We ran HSE06 at r2SCAN's lattice on the O$_\text{P}$-Si$_\text{In}$ associate in ZB indium monophosphide (charge +2, Cs symmetry, local vibrational mode: the highest of 7 found about its light atoms, mainly a stretch of Si-O) (remark: the defect has a further local mode, which wasn't calculated) and found that its harmonic mode frequency ω (64-site supercell, Brillouin zone sampled at one point) is 887 cm^-1.
When the reaction (CH3)3CNH2* → CH3C(CH2)(CH3)NH2* + H* on Ru(0001) precovered with 7.9 NH per nm² (1.02 nm² cell) is calculated with RPBE//rev-vdW-DF2, the coverage-induced shift of the transition-state energy from its clean-surface value, both relative to the gas phase is 1.39 eV.